* BiKGeS3 [P21/m, No. 11]: r²SCAN+rVV10 ΔE(VB1–VB2) 0.57 eV
* Li2LaAtO6 [R-3]: r²SCAN ΔE(VB1–VB2) 0.00 eV